Calculated properties

The (311) facet of AlCuTi [Amm2, orthorhombic] was studied in DFT-r2SCAN, where its surface energy equals 1.9 J/m2.